{"compound": "adsorbate cyclo[CH(SiH)CHCHCHCH] on a CoSi(100) slab with Co and Si both in the terminating layer", "method": "rev-vdW-DF2", "net Bader charge of the adsorbate [e]": -0.60, "adsorption-induced work function shift Δφ for a surface area of 1.17 nm² per adsorbate [eV]": -0.55, "ω_max of the adsorbate (harmonic) [cm-1]": 3092}
{"compound": "CH2C(C)C adsorbed on Ru(10-15)", "method": "rev-vdW-DF2", "net Bader charge of the adsorbate [e]": -1.13, "adsorption-induced work function shift Δφ for a surface area of 1.35 nm² per adsorbate [eV]": -0.10, "ω_max of the adsorbate (harmonic) [cm-1]": 3049}